RbK2AlP2 (Ibam, no. 72) was studied in r2SCAN+rVV10, where its nearest neighbours (Al–P) equals 2.44 Å, its nearest neighbours (K–P) equals 3.17 Å and its nearest neighbours (Rb–Rb) equals 3.22 Å.